DFT results

Within optB88-vdW//rev-vdW-DF2, CH3N(CH)CH2* dissociation to CH3N(C)CH2* + H* on Ni-terminated δ-Ni2Si(100) (cell axes ordered b < a < c) (remark: the same calculation in rev-vdW-DF2 missed its lab check) is found to have a reaction barrier measured from the adsorbed reactant of 0.99 eV.
the RuCl2 + H → RuCl + HCl reaction with all species adsorbed on Ru(0001) was studied in rev-vdW-DF2 (remark: this method puts whole depositions too far uphill), where its reaction energy at infinite separation of the adsorbed species equals 1.69 eV.
Within HSE06-D3(BJ)//r2SCAN+rVV10, a full inhibitor layer of diethyl sulfide (bound by Et2S → Et2S*) on amorphous HfO2 surface with an OH density of 6.7 nm⁻² (1.19 nm² supercell, coverage of 2.5 molecules/nm²) (remark: r2SCAN+rVV10 missed its lab check on layers' densities and losses; one patch of a glass that a learned potential made; this layer may not form) is found to have a reaction energy per molecule, averaged over the layer of -1.00 eV and a re-adsorption reaction energy of the least strongly bound molecule of -0.86 eV.
Within RPBE//rev-vdW-DF2, the reaction MoO(Cp)* → Mo(Cp)* + O* on Mo(321) (remark: this method puts whole depositions too far uphill) is found to have a reaction energy at infinite separation of the adsorbed species of 0.17 eV.
the splitting of SiI3N(CH3)2* into N(CH3)2* and SiI3* on the tetragonal WSi2(112) surface with silicon as the outermost layer was studied in optB88-vdW//rev-vdW-DF2 (remark: not checked against measurements), where its reaction energy at infinite separation of the adsorbed species equals -1.22 eV.
the gas-phase reaction Ti(CH2Ph)(NMe2)3 → Ti(NMe2)3 + CH2Ph was studied in a collision-limit estimate on CCSD(T)//PBE0-D3(BJ) (remark: not checked against measurements), where its maximum possible log10 k∞ at 200 °C, k∞ in s⁻¹ equals -8.5, its maximum possible log10 k∞ at 300 °C, k∞ in s⁻¹ equals -3.5 and its maximum possible log10 k∞ at 400 °C, k∞ in s⁻¹ equals 0.0.
the gas-phase reaction Cu(iPr-amd) → CuH + CH3CH(CH3)NC(CH3)NC(CH3)CH3 (iPr-amd: N,N'-diisopropylacetamidinate) was studied in transition-state theory on ωB97M(2)//PBE0-D3(BJ) with Lindemann falloff (remark: the same calculation in ωB97M-V missed its lab check on main-group rates; the saddle lies below the separated products), where its log10 of the rate constant in s⁻¹ at 300 °C in 100 Pa of N2 equals 5.1.
Within r²SCAN, Li_Si in zinc-blende Ge0.5Si0.5 is found to have a net atomic charge of Li from Bader analysis, defect charge state 0 of 0.84 e and a net atomic charge of Li from Bader analysis, defect charge state -2 of 0.81 e.
Within a collision-limit estimate on ωB97M(2)//PBE0-D3(BJ) with Lindemann falloff, the gas-phase reaction Ti(CH3)Cl3 → TiCl3 + CH3 (remark: not checked against measurements) is found to have a log k upper limit (base 10, k in s⁻¹) at 300 °C and 100 Pa N2 of -3.1.
the metathesis reaction MoO2Cl2 + Si2H6 → MoH(O)2Cl + SiH3SiH2Cl in the gas phase was studied in r2SCAN-D4//ωB97X-D3(BJ) (remark: not checked against measurements), where its ΔH‡ (298 K, singlet path, vs. separated reactants) equals 106.7 kJ mol⁻¹.
Within PBEsol, Mg-Ti co-doped wurtzite AlN with 16.7% Mg and 16.7% Ti on the cation sites ((0001) epitaxial film, +1% biaxial strain, alloy modeled by one Al32Mg8Ti8N48 SQS) (remark: the same calculation in HSE06 missed its lab check) is found to have a calculated E_g (counting any defect levels) of 1.57 eV.
Within B2GP-PLYP-D3(BJ)//ωB97X-D3(BJ), the gas-phase dissociative electron attachment e⁻ + Ti(NEt2)2 → Ti(NEt2) + NEt2⁻ (remark: not checked against measurements; a ground state's spin is unsure; an electronic state is unsure) is found to have a thermochemical threshold E_th(0 K) of 2.98 eV.
A surface Si atom (bonded to 3 Si, and to C of the adsorbate; 0.1 Å below the adsorbate-free surface's top heavy atom) beside reacted CF2 (turned into CHF2 (with H from the slab, on Si)) on Si(100)-(2×1) with the dangling bond of every dimer atom saturated by one H (adsorption density 0.85 nm⁻²) was studied in PBEsol ΔSCF on r2SCAN+rVV10 geometries (remark: other products may be lower), where its silicon 2p3/2 ionisation energy referred to the adsorbate-free surface's vacuum level after calibration against a single measured line equals 104.29 eV and its XPS chemical shift of Si 2p3/2 from the substrate component equals 0.30 eV.
Within PBEsol on r2SCAN+rVV10 geometries, an unsupported (001) thin film of brookite-phase TiO2 with 6 cation layers (reference cell for hkl: 9.2 × 5.4 × 5.1 Å, adsorbate loading per face: 2 NH3 per 50 Å²) (remark: not checked against measurements; sensitive to the arrangement of H) is found to have a magnitude of the vacuum potential step across the slab of 0.01 eV.
zinc-blende Al0.75Sc0.25N doped with 12.5% Ca on the cation sublattice and compensated by 4.17% vacancies on the N sublattice (fully relaxed Al30Sc12Ca6N46 supercell, one special quasi-random structure) was studied in PBEsol (remark: the same calculation in HSE06 missed its lab check), where its calculated E_g (counting any defect levels) equals 1.51 eV.
The reaction H2S(g) → SH* + H* (dissociative adsorption; SH goes to the In atom and H to the P atom) at two bonded surface atoms (bare In and bare P) on bare InP (110) surface (lateral cell size 1.47 nm²) was studied in HSE06-D3(BJ)//r2SCAN+rVV10 (remark: not checked against measurements), where its reactant adsorption energy (negative if bound) equals -0.97 eV and its reaction energy relative to the separated reactants equals -1.25 eV.